DFT results

compound  symmetry  system  method  remark  result
platinum dialuminide  Fm-3m, cubic  Re atom occupying a Pt lattice site (RePt)  PBEsol on r2SCAN geometries  not checked against measurements  defect formation energy of dissolved Re, chemical potentials fixed by bulk Re and bulk Pt 3.57 eV
Al interstitial in a-La₂Hf₂O₇  -  charge state +1, EF at midgap, averaged over the lowest-energy site of each cell  DD-PBE0 on r2SCAN geometries  not checked against measurements; a learned potential made the glass; charge or spin leaves the guest in some cells  incorporation energy relative to an isolated Al atom -4.03 eV
hafnium nitride  Fm-3m, cubic  phosphorus trapped by the nitrogen vacancy, phosphorus absorbed from gaseous P2 at a site bordered by 6 Hf, counting the cost of creating the vacancy by moving one N to its elemental phase  PBEsol on rescaled r2SCAN geometries  not checked against measurements  heat of solution without zero-point correction 2.63 eV; heat of solution with the ZPE correction calculated in r2SCAN 2.70 eV
tungsten disilicide  I4/mmm, tetragonal  Cd interstitial (Cdᵢ)  r2SCAN  not checked against measurements; may not be converged with the cell's size; a lower, disordered structure isn't counted; it pushes an atom of Si off its site  heat of solution of Cd from bulk cadmium 8.26 eV
titanium disilicide  Fddd, orthorhombic  Ar interstitial (Arᵢ), Ar replaces Si and the displaced Si goes off-lattice (lowest-energy site), 5 Ti/10 Si neighbours, vs. Ar gas  PBEsol on rescaled r2SCAN geometries  not checked against measurements; the small cell strains the interstitial, raising its energy  heat of solution without zero-point correction 8.56 eV; heat of solution with the ZPE correction calculated in r2SCAN 8.60 eV
vanadium carbide  Fm-3m, cubic  F interstitial (Fᵢ), lowest-energy site, F kicks out C and occupies its site, F coordinated by 6 V and 4 C, host C displaced off-lattice, F referenced to gas-phase F₂  RPBE on rescaled r2SCAN geometries  not checked against measurements; run without spin, though r2SCAN would give the crystal moments  heat of solution without zero-point correction 0.25 eV; heat of solution with the ZPE correction calculated in r2SCAN 0.27 eV
an extra Pd atom in amorphous Ti47N33O20  -  relaxed from the largest voids, mean over sites  r2SCAN  not checked against measurements; a learned potential made the glass  insertion energy relative to bulk Pd 1.22 eV
niobium nitride  P-6m2, hexagonal  Os atom occupying a Nb lattice site (OsNb), element-rich limits at μi = μi(pure element) or where a vacancy formation energy reaches zero, other compounds neglected  RPBE on r2SCAN geometries  not checked against measurements  solution energy of Os under Nb-rich conditions, relative to bulk Os 4.36 eV; solution energy of Os under N-rich conditions, relative to bulk Os 2.45 eV
added iridium atom in amorphous SiOₓ at x = 1.75  -  charge state +1, EF at midgap, averaged over the lowest-energy site of each cell  HSE06 on r2SCAN geometries  not checked against measurements; the glass is a bond-switching model  incorporation energy relative to an isolated Ir atom -3.38 eV
AlNTi₂  P6₃/mmc, hexagonal  Mn atom occupying a N lattice site (MnN)  optB86b-vdW on r2SCAN geometries  not checked against measurements  E_sol(Mn) vs. bulk Mn and N₂ 7.82 eV
NiSi2  Fm-3m  Sc on Si's site, rich limits set by the pure elements or spontaneous vacancies, ignoring other compounds  RPBE on r2SCAN geometries  not checked against measurements  solution energy of Sc under Ni-rich conditions, relative to bulk Sc -1.04 eV; solution energy of Sc under Si-rich conditions, relative to bulk Sc -0.57 eV
TaN  P-62m  Al on N's site  PBEsol on r2SCAN geometries  not checked against measurements; may not be converged with the cell's size  E_sol(Al) vs. bulk Al and N₂ 9.01 eV
Ge interstitial in a-Ta₂O₅  -  charge state +2, EF at midgap, averaged over the lowest-energy site of each cell  r2SCAN+rVV10 on r2SCAN geometries  not checked against measurements; a learned potential made the glass  insertion energy relative to bulk Ge -0.94 eV; incorporation energy relative to an isolated Ge atom -5.00 eV
NiAl  Pm-3m  Bi substitutional on Al  RPBE on r2SCAN geometries  not checked against measurements  defect formation energy of dissolved Bi, chemical potentials fixed by bulk Bi and bulk Al 3.42 eV
hafnium  P6₃/mmc, hexagonal  F interstitial (Fᵢ), preferred site, F with 6 Hf nearest neighbors, HF as F source and H₂ as by-product  RPBE on rescaled r2SCAN geometries  not checked against measurements  heat of solution without zero-point correction -0.31 eV; heat of solution with the ZPE correction calculated in r2SCAN -0.37 eV
Ir interstitial in a-Si₄O₅N₂  -  charge state +1, EF at midgap, averaged over the lowest-energy site of each cell  HSE06 on r2SCAN geometries  not checked against measurements; a learned potential made the glass  incorporation energy relative to an isolated Ir atom -3.03 eV
HfC  Fm-3m  Cl trapped at a vacancy of Hf, Cl next to 5 Hf and 5 C, host C displaced off the lattice sites, including the vacancy's formation, Cl taken from HCl with release of H2, removed Hf referred to the pure element  r2SCAN  not checked against measurements  heat of solution without zero-point correction 7.95 eV; ZPE-corrected solution energy 7.96 eV
titanium silicon carbide  P6₃/mmc, hexagonal  O interstitial (Oᵢ), energetically preferred kick-out site, O on the C site with the C atom pushed off-lattice, O coordinated by 6 Ti, O₂ molecule as O source  r2SCAN  not checked against measurements; the lowest interstitial has a host atom off its site, which may take a high barrier to reach  heat of solution without zero-point correction -2.74 eV; ZPE-corrected solution energy -2.71 eV
Nb interstitial in a-Hf₄₁Si₁₁N₄₈  -  starting positions at the largest voids, after relaxation, mean over sites  PBEsol on r2SCAN geometries  not checked against measurements; a learned potential made the glass  insertion energy relative to bulk Nb 0.29 eV
rhodium silicide  Pnma, orthorhombic  Al atom occupying a Si lattice site (AlSi), element-rich limits at μi = μi(pure element) or where a vacancy formation energy reaches zero, other compounds neglected  RPBE on r2SCAN geometries  not checked against measurements  solution energy of Al under Rh-rich conditions, relative to bulk Al -1.43 eV; solution energy of Al under Si-rich conditions, relative to bulk Al 0.15 eV
Ta2C  P-3m1  interstitial O, most stable site, O taken from O2 gas  r2SCAN+rVV10 on rescaled r2SCAN geometries  not checked against measurements  heat of solution without zero-point correction -2.38 eV; heat of solution with the ZPE correction calculated in r2SCAN -2.31 eV
ruthenium monosilicide  Pm-3m, cubic  Cr atom occupying a Si lattice site (CrSi), element-rich limits at μi = μi(pure element) or where a vacancy formation energy reaches zero, other compounds neglected  optB86b-vdW on r2SCAN geometries  not checked against measurements  solution energy of Cr under Ru-rich conditions, relative to bulk Cr 0.37 eV; solution energy of Cr under Si-rich conditions, relative to bulk Cr 0.97 eV
amorphous SnO2  -  one H2 molecule, at one cell's lowest site, centred 1.91 Å from the nearest atom of the undisturbed glass, closest contact H to O 1.84 Å  r2SCAN+rVV10  not checked against measurements; a learned potential made the glass; for the intact gas, which may also react with the glass  insertion energy (from the gas phase, negative when bound) 0.46 eV; zero-point vibrational energy (ZPVE) correction to the solution energy 0.16 eV
amorphous HfAl2O5  -  one N2 molecule, at one cell's lowest site, centred 2.12 Å from the nearest atom of the undisturbed glass, closest contact N to O 2.40 Å  rev-vdW-DF2 on r2SCAN+rVV10 geometries  not checked against measurements; a learned potential made the glass; for the intact gas, which may also react with the glass  insertion energy (from the gas phase, negative when bound) 0.93 eV
iridium monosilicide  Pnma, orthorhombic  Sn interstitial (Snᵢ)  optB86b-vdW on r2SCAN geometries  not checked against measurements; it pushes an atom of Si off its site  heat of solution of Sn from bulk tin 2.76 eV
zirconium disilicide  Cmcm, orthorhombic  boron trapped by the zirconium vacancy, B surrounded by 3 Si and 1 Zr, Si shifted off lattice sites, counting vacancy formation, α-rhombohedral B as source, removed Zr relative to pure Zr  r2SCAN  not checked against measurements  heat of solution without zero-point correction 4.65 eV
zirconium diboride  P6/mmm, hexagonal  Be interstitial (Beᵢ)  optB86b-vdW on r2SCAN geometries  not checked against measurements; may not be converged with the cell's size; it pushes an atom of B off its site  heat of solution of Be from bulk beryllium 5.67 eV
Cr interstitial in hydrogenated amorphous silicon nitride (a-SiN:H, 20 at.% H)  -  charge state +3, EF at midgap, averaged over the lowest-energy site of each cell  PBEsol on r2SCAN geometries  not checked against measurements; the glass is a bond-switching model; the glass settled further in some cells; the guest binds to a flaw of the glass in some cells  insertion energy relative to bulk Cr 4.60 eV; incorporation energy relative to an isolated Cr atom -0.14 eV
Zn interstitial in a-ZrSiO₄  -  defect charge 0, energetically preferred site of each cell, arithmetic mean over cells  HSE06 on r2SCAN geometries  not checked against measurements; a learned potential made the glass  incorporation energy relative to an isolated Zn atom 0.41 eV
AlCTa₂  P6₃/mmc, hexagonal  Re atom occupying a Ta lattice site (ReTa)  r2SCAN  not checked against measurements  defect formation energy of dissolved Re, chemical potentials fixed by bulk Re and bulk Ta 1.61 eV
an extra In atom in amorphous WO3  -  charge +3, Fermi level at mid-gap, mean over cells' lowest sites  HSE06 on r2SCAN geometries  not checked against measurements; a learned potential made the glass; the glass settled further in some cells; this method may prefer other sites  incorporation energy relative to an isolated In atom -8.22 eV
glassy GeSe₂  -  one HF molecule, most favorable site in one cell, center to nearest glass atom 2.66 Å before insertion, shortest contact after insertion 2.13 Å for H–Se  PBE0-D3(BJ) on r2SCAN+rVV10 geometries  not checked against measurements; a learned potential made the glass  insertion energy (from the gas phase, negative when bound) -0.33 eV